single Zr atom adsorbed at a close-packed step of Ta(110)
functional: transition-state theory on PBEsol
remark: the same calculation in r2SCAN+rVV10 missed its lab check on barriers; the prefactor is assumed, and may be tenfold off
frequency per pathway of exchange descent at the step edge at 25 °C: 190 s⁻¹
frequency per pathway of exchange descent at the step edge at 100 °C: 19000 s⁻¹
frequency per pathway of exchange descent at the step edge at 250 °C: 3.5e+06 s⁻¹
frequency per pathway of exchange descent at the step edge at 400 °C: 6.5e+07 s⁻¹

a single Pd adatom at a B step (with a triangular microfacet) of Au(111)
functional: transition-state theory on r2SCAN+rVV10
remark: this method missed its lab check on barriers; the prefactor is assumed, and may be tenfold off
frequency per pathway of exchange descent at the step edge at 25 °C: 1.3e+08 s⁻¹
frequency per pathway of exchange descent at the step edge at 100 °C: 9.3e+08 s⁻¹
frequency per pathway of exchange descent at the step edge at 250 °C: 8.7e+09 s⁻¹
frequency per pathway of exchange descent at the step edge at 400 °C: 3e+10 s⁻¹